Simulation summary

chalcostibite CuSbS₂ (temperature: 600, bands: hse06, doping: 19) was studied in Boltzmann transport at a constant relaxation time (r2SCAN's bands fitted to HSE06's, with spin-orbit coupling), where its p-type Seebeck coefficient S (10¹⁹ cm⁻³, 600 K, CRTA) equals 532 μV K⁻¹, its conductivity effective mass m*c for 10¹⁹ cm⁻³ p-type doping at 600 K equals 1.92 m₀, its Fermi surface complexity factor at a hole concentration of 10¹⁹ cm⁻³ and 600 K equals 2.1, its p-type PF_max (600 K, τ = 10 fs) equals 36.1 μW/(cm K²), its best-axis power factor S²σ at optimal hole doping at 600 K for a relaxation time of 10 fs equals 67.0 μW/(cm K²) and its p-type PF_best/PF_worst at 600 K and the optimal doping for the best axis equals 3.6.

Within Boltzmann transport at a constant relaxation time (r2SCAN's bands fitted to HSE06's, with spin-orbit coupling), ZnCN₂ (No. 122) (temperature: 600, bands: hse06, doping: 19) is found to have a p-type Seebeck coefficient S (10¹⁹ cm⁻³, 600 K, CRTA) of 579 μV K⁻¹, a conductivity effective mass m*c for 10¹⁹ cm⁻³ p-type doping at 600 K of 2.25 m₀, a Fermi surface complexity factor at a hole concentration of 10¹⁹ cm⁻³ and 600 K of 2.8, a p-type PF_max (600 K, τ = 10 fs) of 41.9 μW/(cm K²), a best-axis power factor S²σ at optimal hole doping at 600 K for a relaxation time of 10 fs of 85.5 μW/(cm K²) and a p-type PF_best/PF_worst at 600 K and the optimal doping for the best axis of 4.2.

Ga₄SnSb₂Se (No. 121) (temperature: 600, bands: hse06, doping: 19) was studied in Boltzmann transport at a constant relaxation time (r2SCAN's bands fitted to HSE06's, with spin-orbit coupling), where its p-type Seebeck coefficient S (10¹⁹ cm⁻³, 600 K, CRTA) equals 332 μV K⁻¹, its conductivity effective mass m*c for 10¹⁹ cm⁻³ p-type doping at 600 K equals 0.44 m₀, its Fermi surface complexity factor at a hole concentration of 10¹⁹ cm⁻³ and 600 K equals 1.8, its p-type PF_max (600 K, τ = 10 fs) equals 20.8 μW/(cm K²), its best-axis power factor S²σ at optimal hole doping at 600 K for a relaxation time of 10 fs equals 21.5 μW/(cm K²) and its p-type PF_best/PF_worst at 600 K and the optimal doping for the best axis equals 1.1.

LaRhSe₃ (No. 62) (temperature: 600, bands: hse06, doping: 19) was studied in Boltzmann transport at a constant relaxation time (r2SCAN's bands fitted to HSE06's, with spin-orbit coupling), where its p-type Seebeck coefficient S (10¹⁹ cm⁻³, 600 K, CRTA) equals 313 μV K⁻¹, its conductivity effective mass m*c for 10¹⁹ cm⁻³ p-type doping at 600 K equals 0.58 m₀, its Fermi surface complexity factor at a hole concentration of 10¹⁹ cm⁻³ and 600 K equals 1.0, its p-type PF_max (600 K, τ = 10 fs) equals 10.0 μW/(cm K²), its best-axis power factor S²σ at optimal hole doping at 600 K for a relaxation time of 10 fs equals 19.0 μW/(cm K²) and its p-type PF_best/PF_worst at 600 K and the optimal doping for the best axis equals 5.1.

Within Boltzmann transport at a constant relaxation time (r2SCAN's bands fitted to HSE06's, with spin-orbit coupling), Na6WP4 (P63mc) (temperature: 600, bands: hse06, doping: 19) is found to have a p-type Seebeck coefficient S (10¹⁹ cm⁻³, 600 K, CRTA) of 568 μV K⁻¹, a conductivity effective mass m*c for 10¹⁹ cm⁻³ p-type doping at 600 K of 3.16 m₀, a Fermi surface complexity factor at a hole concentration of 10¹⁹ cm⁻³ and 600 K of 1.5, a p-type PF_max (600 K, τ = 10 fs) of 23.9 μW/(cm K²), a best-axis power factor S²σ at optimal hole doping at 600 K for a relaxation time of 10 fs of 47.4 μW/(cm K²) and a p-type PF_best/PF_worst at 600 K and the optimal doping for the best axis of 3.8.

Within Boltzmann transport at a constant relaxation time (r2SCAN's bands fitted to HSE06's, without spin-orbit coupling), Pb₂Sb₂Te₄S (No. 164) (temperature: 600, bands: hse06, doping: 19) is found to have a p-type Seebeck coefficient S (10¹⁹ cm⁻³, 600 K, CRTA) of 181 μV K⁻¹, a conductivity effective mass m*c for 10¹⁹ cm⁻³ p-type doping at 600 K of 0.22 m₀, a Fermi surface complexity factor at a hole concentration of 10¹⁹ cm⁻³ and 600 K of 0.8, a p-type PF_max (600 K, τ = 10 fs) of 6.4 μW/(cm K²), a best-axis power factor S²σ at optimal hole doping at 600 K for a relaxation time of 10 fs of 19.1 μW/(cm K²) and a p-type PF_best/PF_worst at 600 K and the optimal doping for the best axis of 1.5.

Within Boltzmann transport at a constant relaxation time (r2SCAN's bands fitted to HSE06's, with spin-orbit coupling), Ga₄SnSb₂Te (No. 121) (temperature: 600, bands: hse06, doping: 19) is found to have a p-type Seebeck coefficient S (10¹⁹ cm⁻³, 600 K, CRTA) of 302 μV K⁻¹, a conductivity effective mass m*c for 10¹⁹ cm⁻³ p-type doping at 600 K of 0.35 m₀, a Fermi surface complexity factor at a hole concentration of 10¹⁹ cm⁻³ and 600 K of 1.8, a p-type PF_max (600 K, τ = 10 fs) of 14.3 μW/(cm K²), a best-axis power factor S²σ at optimal hole doping at 600 K for a relaxation time of 10 fs of 14.4 μW/(cm K²) and a p-type PF_best/PF_worst at 600 K and the optimal doping for the best axis of 1.0.

Within Boltzmann transport at a constant relaxation time (r2SCAN's bands fitted to HSE06's, with spin-orbit coupling), ZnGa₂GeN₄ (No. 121) (temperature: 600, bands: hse06, doping: 19) is found to have a p-type Seebeck coefficient S (10¹⁹ cm⁻³, 600 K, CRTA) of 518 μV K⁻¹, a conductivity effective mass m*c for 10¹⁹ cm⁻³ p-type doping at 600 K of 1.01 m₀, a Fermi surface complexity factor at a hole concentration of 10¹⁹ cm⁻³ and 600 K of 4.6, a p-type PF_max (600 K, τ = 10 fs) of 59.8 μW/(cm K²), a best-axis power factor S²σ at optimal hole doping at 600 K for a relaxation time of 10 fs of 62.0 μW/(cm K²) and a p-type PF_best/PF_worst at 600 K and the optimal doping for the best axis of 1.1.